DFT results

Formula, Space group, Case, Method, Remark, Result
Cd2Sn3ZnO6, Cm, "neutral Cu interstitial, 24-atom cell", r2SCAN-L, -, theoretical occupied-unoccupied gap 0.000 eV
Ge2SeTe, Pmc21, "two-dimensional (2D) nanosheet, thickness 1 layer", TASK, doubtful, VBM depth below vacuum 4.1 eV
RhCaSb2(100), P4/nmm, d_slab = 6.5 Å, DFT-PBEsol, -, surface energy σ 0.9 J/m²
IrCs2Cl4Br2, I4/mmm, -, N12, -, DOS near E_F (about ±0.2 eV) 0.830 states/eV per atom; spin polarisation near the Fermi level -79.41 %; maximum site-projected spin moment 0.576 Bohr magnetons
AlRu3Sc2(100), Cmmm, d_slab = 10.8 Å, r2SCAN+SOC, -, DOS near E_F (about ±0.2 eV) 0.889 states/eV per atom
InSc4YN6, P-3m1, "point defect v_Sc^× (site 2 of 2), supercell size: 36 atoms, reference: pure elements", r2SCAN+D3(BJ)-ATM, -, formation energy E_f 10.5 eV
Pt3Fe(100), I4/mmm, d_slab = 7.7 Å, DFT-PBEsol, -, theoretical energy band gap 0.0 eV
ZnAgZr6, Pm-3, -, DFT-r2SCAN, -, lattice constant a 5.518 Å; theoretical density 7.122 g/cm³; nearest-neighbor distance averaged over all atoms 2.834 Å; average bond length from Zn to its 12 closest atoms 3.083 Å
InZn2Au2(100), I4/mmm, d_slab = 9.2 Å, r2SCAN+D3(BJ)+SOC, doubtful: it includes the strain energy of another functional's geometry, surface energy σ 1.1 J/m²
InAuSb, P3m1, "point defect v_Au^×, 27-atom host supercell", mBEEF, -, DOS near E_F (about ±0.4 eV) 0.488 states/eV per atom
Ni3PdLa2As4, P-4m2, "point defect Pd_Ni^× (4-fold site), 30-atom host supercell", DFT-PBEsol, -, DOS near E_F (about ±0.4 eV) 0.451 states/eV per atom
Ga2Cu3Pd4, P-3m1, -, DFT-r2SCAN, -, formation energy per atom -0.4 eV per atom
Sn2Pt9Co, P4/mmm, "point defect Pt_Sn^×, 24-atom host supercell", DFT-PBEsol, not the ground state; doubtful, net spin magnetic moment per cell 6.986 Bohr magnetons
Ti2CO, -, "slab model of the (110) surface, thickness ≈ 8 Å, V substituted for the outermost Ti", HISS, -, net magnetic moment μ 0.4 Bohr magnetons per atom
ScPtPdZn, I-4m2, -, PET-OMAD-S (machine-learned potential), -, arithmetic mean of the Voigt and Reuss shear moduli 54.76 GPa; E_VRH 146.4 GPa; single-crystal elastic constant C11 192.3 GPa; single-crystal elastic constant C12 121.5 GPa; single-crystal elastic constant C13 131.5 GPa; single-crystal elastic constant C33 192.4 GPa
NiAs-type AlP, P63/mmc, -, DFT-PBEsol, -, volume 16 Å³/atom